Compound	Case	Theory	Zero-point energy [eV]
gaseous OiPr	name: isopropoxyl radical	ωB97X-D3(BJ)	2.589